compound, symmetry, method, calculated minimum direct band gap [eV]
hafnium zirconate, "R-3m, no. 166", HSE06@PBE, 5.614